crystal & symmetry & system & method & remark & dipole moment per step-edge period μ$_{step}$ (positive for a work function decrease) [D] \\
\hline
NiAl (nickel monoaluminide) & Pm$\bar{3}$m, #221 & [1$\bar{1}$1] step on the (110) surface, unreconstructed, monatomic step, from vicinal (3 2 $\bar{1}$), terrace width 5.8 Å & r²SCAN+rVV10 on rescaled PBEsol geometries & such dipoles came out smaller than the few measured ones & 0.186 \\
Rh & Fm-3m & step along [011] on the (100) surface, unreconstructed, one layer high, from the vicinal (5 -1 1) surface with terraces 6.7 Å wide & r²SCAN+rVV10 on rescaled PBEsol geometries & such dipoles came out smaller than the few measured ones & 0.106 \\
NiSi$_2$ (nickel disilicide) & - & {100}-microfaceted close-packed step (A step) on the (111) surface, fluorite structure, unreconstructed, full Si-Ni-Si trilayer termination, single-layer step on vicinal (113), terrace width 5.5 Å, second most stable edge in PBEsol at midpoint chemical potentials, lowest-coordinated edge atom 5-fold Si, 1 excess Si per period relative to bulk and terraces & PBEsol & such dipoles came out smaller than the few measured ones & -0.113 \\
RuAl (ruthenium monoaluminide) & Pm$\bar{3}$m, #221 & surface step running in the [010] direction on the (100) facet with aluminum termination, single-height step on vicinal (501) with 14.9 Å wide terraces, no reconstruction, PBEsol lowest-energy edge at midpoint chemical potentials, minimum coordination number 6 at Al, 0.5 extra Al atoms per repeat unit with respect to the bulk and terraces & r²SCAN+rVV10 on rescaled PBEsol geometries & such dipoles came out smaller than the few measured ones & -0.518 \\
CoSi2 & - & A step (close-packed, with a square microfacet) on the (111) surface, fluorite structure, unreconstructed, terrace ending in a whole Si-Co-Si layer, one layer high, from the vicinal (112) surface with terraces 8.7 Å wide, third lowest-energy edge termination in PBEsol at midway chemical potentials, whose least coordinated atom is Co with 4 neighbours, with 1 fewer Si atom per period than the crystal and its terraces would have & RPBE on rescaled PBEsol geometries & such dipoles came out smaller than the few measured ones & 0.643 \\
Mo (molybdenum) & Im$\bar{3}$m, #229 & [010] step on the (100) surface, unreconstructed, monatomic step, from vicinal (901), terrace width 14.1 Å & RPBE on rescaled PBEsol geometries & rough, as it depends on the slab's thickness; such dipoles came out smaller than the few measured ones & 0.000 \\
Ru & P63/mmc & step along [1-210] (that of faces tilted towards (10-10)) on the (10-11) surface, unreconstructed, terrace ending in a close pair of planes, one layer high, from the vicinal (40-43) surface with terraces 18.2 Å wide, second lowest-energy edge termination in PBEsol, whose least coordinated atom is Ru with 6 neighbours & r²SCAN+rVV10 on rescaled PBEsol geometries & run without spin, though a magnetic state lies lower; such dipoles came out smaller than the few measured ones & 0.328 \\
Al (aluminium) & Fm$\bar{3}$m, #225 & densely packed step exposing a triangular microfacet (step B) on the (111) facet, unreconstructed, monatomic step, from vicinal (775), terrace width 15.6 Å & PBEsol & rough, as it depends on the slab's thickness; such dipoles came out smaller than the few measured ones & -0.008 \\
MoSi2 & - & step along [1-10] on the (110) surface, C11b structure, unreconstructed, one layer high, from the vicinal (1 1 -1) surface with terraces 7.8 Å wide, second lowest-energy edge termination in PBEsol at midway chemical potentials, whose least coordinated atom is Si with 5 neighbours, stoichiometric & r²SCAN+rVV10 on rescaled PBEsol geometries & such dipoles came out smaller than the few measured ones & -0.333 \\